{"compound": "Sn2GeSi", "space_group": "Pmm2", "method": "GGA-PBEsol", "K0 [GPa]": 56}
{"compound": "HfRuCoSi", "space_group": "F-43m", "method": "HSEsol", "remark": "without LO-TO splitting", "highest-frequency Γ mode without LO–TO splitting [cm-1]": 255}
{"compound": "Ga2Zn2MgBa", "space_group": "P-3m1", "method": "PBEsol+D3(BJ)", "density of electronic states g(E) within roughly 0.2 eV on either side of the Fermi level [states/eV per atom]": 0.423}
{"compound": "tricopper silicide (Cu3Si)", "space_group": "Pm-3m", "system": "constrained to the Ni3Si lattice", "method": "r²SCAN", "electron-phonon resistivity at 300 K [micro-ohm cm]": 3, "experiment": "Cu3Si (phase not stated): resistivity 53 μΩ cm (film, 293 K)"}
{"compound": "tetragonal copper tetraiodomercurate", "system": "under uniaxial strain of +3% in the [001] direction, other dimensions fixed", "method": "HSE", "lowest zone-center optical phonon frequency (negative if imaginary) [cm-1]": 38.45}
{"compound": "PtSeSO8", "space_group": "Cm", "system": "-1.6% biaxial strain in the (010) plane", "method": "rVV10", "volume [Å^3/atom]": 14}
{"compound": "BiSbTe3", "space_group": "C2/m", "method": "r2SCAN+D3(BJ)", "volume [Å^3/atom]": 34}
{"compound": "Pb4SSe2Te", "space_group": "P-4m2", "method": "GGA-PBEsol", "calculated density [g/cm³]": 6.011, "mean distance to the closest neighbouring atom [Å]": 2.918, "a [Å]": 4.882, "c [Å]": 13.29, "⟨d⟩ from the Pb site to its 4 NNs [Å]": 2.956}
{"compound": "Sb4O4SeS", "space_group": "Pm", "method": "HSE06+D3(BJ)", "electron effective mass m* [m0]": 0.68}
{"compound": "Al2BeTe3Se", "space_group": "P1", "method": "r2SCAN+rVV10", "mixing enthalpy with respect to I-4 BeAl2Te4 and I-4 BeAl2Se4 [meV/atom]": 15.84}
{"compound": "ZnRh2Ge", "space_group": "P4/mmm", "method": "r²SCAN", "volume [Å^3/atom]": 14}
{"compound": "Al7PSb6", "space_group": "I-4m2", "method": "DFT-LDA", "volume [Å^3/atom]": 27}